Calculated properties

Task: estimate the r2SCAN meta-GGA result for Al2TiO5 [Cmc21].
Answer: Al 3p orbital occupancy per atom 0.6, aluminum 3p band centre (filled states only, valence band top at zero) -3.50 eV, Ti 3d orbital occupancy per atom 1.9, titanium 3d band centre (filled states only, valence band top at zero) -3.01 eV, O 2p orbital occupancy per atom 5.1 and oxygen 2p band centre (filled states only, valence band top at zero) -2.27 eV

Task: estimate the r²SCAN+rVV10 result for InKSiSe2S [C2/m, monoclinic].
Answer: K 3p orbital occupancy per atom 6.0, potassium 3p band centre (filled states only, valence band top at zero) -14.17 eV, In 5s orbital occupancy per atom 1.8, indium 5s band centre (filled states only, valence band top at zero) -3.07 eV, In 5p orbital occupancy per atom 1.1 and Si 3p orbital occupancy per atom 2.2